Computed values

a-Nb2O5, reaction Nb-O + HF → Nb-F + H-O of one molecule with one Nb-O bond, before exposure to the molecule, at one Nb–O bond (3.99 Å) selected for a low-lying transition state, attacked Nb with 6 O neighbours, leaving O with 2 Nb neighbours at 55° and 167° to the bond / r2SCAN+rVV10 (remark: a learned potential made the glass) / Bader charge on Nb at the site of attack 2.81 e / Bader effective charge of the departing O atom -1.05 e